Computed values

r²SCAN+rVV10 run on Sb3TeSe6 (P21/m, monoclinic) finished: mean Bader basin volume (Sb) = 23.9 Å³, mean Bader basin volume (Te) = 28.4 Å³, mean Bader basin volume (Se) = 32.4 Å³